Within rev-vdW-DF2, CO adlayer/C49-TiSi₂(021) (Si-terminated, a < c < b) (periodic surface cell of 1.36 square nanometres) (remark: not checked against measurements) is found to have an adsorption energy per adsorbate averaged over the adlayer, 0.7 per square nanometre, negative if bound of -1.13 eV, an adsorption energy per adsorbate averaged over the adlayer, 2.2 per square nanometre, negative if bound of -1.15 eV, an adsorption energy per adsorbate averaged over the adlayer, 3.7 per square nanometre, negative if bound of -1.16 eV, an adsorption energy per adsorbate averaged over the adlayer, 5.9 per square nanometre, negative if bound of -1.14 eV, an adsorption energy per adsorbate averaged over the adlayer, 7.4 per square nanometre, negative if bound of -1.12 eV and an adsorption energy per adsorbate averaged over the adlayer, 9.6 per square nanometre, negative if bound of -0.94 eV.